Calculated properties

crystal & symmetry & system & theory & remark & result \\
\hline
GaSe & - & atomically thin sheet & PET-OMat-S (machine-learned potential) & doubtful: it includes the strain energy of another functional's geometry & formation energy from the elements -0.59 eV atom⁻¹ \\
orthorhombic MnPtTe$_2$ & Pmma, no. 51 & - & PET-OMat-S (machine-learned potential) & - & polycrystalline shear modulus in the Voigt-Reuss-Hill approximation 19.02 GPa; modulus of elasticity (Hill average) 52.32 GPa \\
ordered In$_{0.5}$Ga$_{0.5}$S & - & atomically thin sheet, two layers, parallel, S over S & HSE06@PBE & - & calculated direct gap E$_g$,dir 2.486 eV \\
FeRuCo2Ni2 & Pc & 2 + 2 superlattice & GGA-PBE & - & density of states within about 0.4 eV of the Fermi energy 1.406 states/eV per atom; spin polarisation of the electronic states near the Fermi level -27.70 %; largest local magnetic moment (spin contribution) 2.379 μB \\
Al$_2$GeI$_2$ & - & atomically thin sheet, two layers, turned 180°, I over Al & r2SCAN+D3(BJ) & - & vacuum work function 4.48 eV \\
hexagonal FeNi$_2$ & P$\bar{6}$m2, no. 187 & - & EAM (force field) & - & bulk modulus B 142 GPa \\
InGaNAs & Pc & 2 + 2 superlattice & MACE-MPA-0 (machine-learned potential) & - & formation energy from the elements -0.03 eV atom⁻¹ \\
orthorhombic Ta$_3$Nb$_3$As$_2$P$_4$ & Pmm2, no. 25 & 2 + 2 superlattice & GGA-PBE & - & calculated electronic band gap 0.00 eV \\
FeCuNi2 & P2/m & - & GGA-PBE & - & V/N 11.4 Å³ per atom \\
monoclinic ordered Sn$_{0.5}$Ge$_{0.5}$Te$_{0.25}$S$_{0.25}$Se$_{0.5}$ & Pm, no. 6 & 3 + 3 superlattice & MS2 & doubtful: the gap is so narrow that the bands may be inverted & hole eff. mass (directional harmonic avg.) 0.329 mₑ \\
PtTe & - & atomically thin sheet, two layers, turned 180°, Te over Te & WC & - & calculated electronic band gap 0.00 eV \\
MnFeCo2Pd2Ni2 & Pmmm & 2 + 2 superlattice & GGA-PBEsol & - & net magnetic moment μ 1.37 Bohr magnetons per atom \\